δ-Al3Pd2
functional: SevenNet-l3i5 (machine-learned potential)
formation energy from the elements: -0.8 eV/atom